{"formula": "Pt3CoFe2", "sg": "P2/m", "xc": "DFT (PBEsol)", "mean density of states in a window of roughly ±0.2 eV centred on EF [states/eV per atom]": 0.860, "spin polarisation in the vicinity of the Fermi level [%]": -53.88, "max. atomic spin moment ms [μB]": 2.887}
{"formula": "Fe6TlSn", "sg": "P4/mmm", "case": "spins alternating (100) planes", "xc": "DFT (PBEsol)", "mean density of states in a window of roughly ±0.2 eV centred on EF [states/eV per atom]": 1.238, "spin polarisation in the vicinity of the Fermi level [%]": -0.51, "max. atomic spin moment ms [μB]": 2.586, "relative energy vs. the run started from ferromagnetic order [meV per Fe atom]": 153.0}
{"formula": "TiZrHfTe6", "sg": "Cm", "case": "+2% uniaxial strain along [010]", "xc": "DFT (LDA)", "mean density of states in a window of roughly ±0.2 eV centred on EF [states/eV per atom]": 0.366}
{"formula": "Hg3Pt2Y3", "sg": "P-62m", "xc": "DFT (PBEsol)", "mean density of states in a window of roughly ±0.2 eV centred on EF [states/eV per atom]": 0.614}
{"formula": "InCuRhZr", "sg": "F-43m", "xc": "DFT (r2SCAN)", "mean density of states in a window of roughly ±0.2 eV centred on EF [states/eV per atom]": 0.681, "mean carrier speed at the Fermi energy [10⁵ m/s]": 3.796}
{"formula": "AuMo4", "sg": "Fmmm", "xc": "optB88-vdW", "mean density of states in a window of roughly ±0.2 eV centred on EF [states/eV per atom]": 0.660}
{"formula": "SrZrSb2", "sg": "R-3m", "xc": "revTPSS", "mean density of states in a window of roughly ±0.2 eV centred on EF [states/eV per atom]": 0.240, "mean carrier speed at the Fermi energy [10⁵ m/s]": 5.746}
{"formula": "W2V3C2N3", "sg": "R3m", "xc": "rSCAN", "remark": "doubtful: the average over energy may be far from the value at the Fermi level itself, and can even change the other way", "mean density of states in a window of roughly ±0.2 eV centred on EF [states/eV per atom]": 0.598}